cubic BaF2 (space group Fm-3m, no. 225); HISS; longitudinal speed of sound in a polycrystal 4.444 km/s; transverse speed of sound in a polycrystal 2.345 km/s; elastic Debye temperature 288.6 K; vs experiment: longitudinal speed of sound 4.342 km/s (fluorite, 298 K, Hill average, pulse superposition), transverse speed of sound 2.28 km/s (fluorite, polycrystal), Debye temperature 282 K (cubic)
ordered Hf0.5Zr0.5Si2 (space group P-1, no. 2); DFT (PBEsol); longitudinal speed of sound in a polycrystal 6.449 km/s; transverse speed of sound in a polycrystal 3.940 km/s; elastic Debye temperature 513.2 K
half-Heusler HfIrAs (space group F-43m, no. 216); PET-OMat-S+D3(BJ) (machine-learned potential); longitudinal speed of sound in a polycrystal 4.111 km/s; transverse speed of sound in a polycrystal 1.984 km/s; elastic Debye temperature 250.1 K
LaNiBi (space group F-43m, no. 216); PET-OMat-S (machine-learned potential); longitudinal speed of sound in a polycrystal 3.624 km/s; transverse speed of sound in a polycrystal 2.053 km/s; elastic Debye temperature 231.1 K
AgBC4N4 (space group P-43m); r2SCAN meta-GGA; longitudinal speed of sound in a polycrystal 4.523 km/s
ZnCoTe2O6 (space group P21/c); PBE0; longitudinal speed of sound in a polycrystal 4.851 km/s; transverse speed of sound in a polycrystal 2.759 km/s; elastic Debye temperature 396.9 K
TiNbTa8Mo2 (space group P-1, no. 2); DFT (PBEsol); longitudinal speed of sound in a polycrystal 4.516 km/s; transverse speed of sound in a polycrystal 2.140 km/s; elastic Debye temperature 278.1 K
CrMnIrSi (space group F-43m, no. 216); SevenNet-0 (machine-learned potential); longitudinal speed of sound in a polycrystal 5.459 km/s; transverse speed of sound in a polycrystal 2.226 km/s; elastic Debye temperature 320.8 K